Simulation summary

DFT (PBEsol) predicts that cubic Si₃N₄ has an E − E(P63/m) of 75.40 meV/atom.